With r2SCAN, we obtain for silicon substituted for aluminum at the coincidence-site-lattice (CSL) interface of RuAl(110) and Ti(0001) (1 solute per 1.26 nm², 10:18 surface unit cell match, twist angle 5.3°, Ti strain -2.2% and -4.2%) (remark: not checked against measurements; an idealized interface, with no sites tried inside the Ti; a lower structure may exist; a lower, rearranged form isn't counted; the conductor would break within itself first) a surface segregation energy of a substitutional solute from bulk RuAl onto the RuAl fracture surface (< 0 when bound) of -0.12 eV.